Simulation summary

GGA-PBEsol run on cubic Mn3Cr4CeO12 in Im-3, cubic, neutral manganese vacancy defect, periodic cell with 40 atoms (remark: not the ground state) finished: density of states within about 0.4 eV of the Fermi level = 0.524 states/eV per atom, spin polarisation near the Fermi level = 64.53 %, net spin moment of the cell = 43 μB, largest spin moment on one atom = 3.293 μB
HSE06 run on triclinic WNb4HfC4 in P-1, triclinic, neutral carbon vacancy defect (next to 2 Hf, 3 Nb and 1 W), periodic cell with 30 atoms finished: density of states within about 0.4 eV of the Fermi level = 0.318 states/eV per atom
GGA-PBEsol run on rhombohedral MoTi3C4 in R-3m, rhombohedral finished: density of states within about 0.4 eV of the Fermi level = 0.302 states/eV per atom
r²SCAN run on LaIrGe2Si in I4mm, neutral Ge-on-Si antisite, 25-atom cell finished: density of states within about 0.4 eV of the Fermi level = 0.301 states/eV per atom